With HSE06@PBE, we obtain for lanthanum lutetium oxide (P3m1, No. 156) (+2.4% biaxial strain parallel to (0001)) a calculated smallest direct gap of 5.917 eV. Experimentally, unstrained LaLuO3 (perovskite, Pnma) has an optical gap of 5.6 eV.
With GGA-PBE, we obtain for HfGe2SiO8 (P2, No. 3) a calculated smallest direct gap of 2.766 eV.
With GGA-PBE, we obtain for TiOCl2 (P4/mmm) a calculated smallest direct gap of 1.322 eV.
Calculations on ordered MgS0.5Se0.5 (P3m1, No. 156) with GW (G0W0 from LDA) yield a calculated smallest direct gap of 3.922 eV.